DFT results

Compound; Method; Nearest-neighbour distance from adsorbate Rh to surface Rh [Å]; Shortest C–Rh bond length between adsorbate and surface [Å]; Longest Rh-C bond length in the adsorbate [Å]; Maximum C-C bond length within the adsorbate [Å]; Longest C-O bond length in the adsorbate [Å]; Rh–O bond distance in the adsorbate [Å]
Rh(CH2CHCH)(CO)2 on the (111) surface of rhodium; rev-vdW-DF2; 2.64; 2.01; 1.97; 1.46; 1.23; 2.36